Computed values

Crystal	Case	Theory	Remark	⁶⁷Zn quadrupole coupling constant (C_Q) [MHz]
underdense amorphous InGaZnO₄ of density 5.53 g/cm³	Zn atom (bonded to 4 O; 3.66 Å from the defect) at interstitial H (charge -1; as H on metal; nearest metals In at 1.7 Å, Ga at 2.9 Å, In at 2.9 Å, Ga at 3.4 Å and Ga at 3.5 Å)	HSE06 on r²SCAN geometries	such values missed their lab check; a learned potential made the glass; usually not the lowest form at this charge; includes a lasting rearrangement of the glass	17.4